Calculated properties

Formula, Space group, System, Functional, Remark, ⁹¹Zr quadrupole coupling constant CQ [MHz]
monoclinic ZrO2, P21/c, "Nb on Zr's site, charge -1, spin 1, about C1 symmetry, nucleus: Zr with 7 O at 2.05 to 2.29 Å, 3.43 Å from the atom with the most spin", r²SCAN on HSE06 geometries, not checked against measurements, -20.2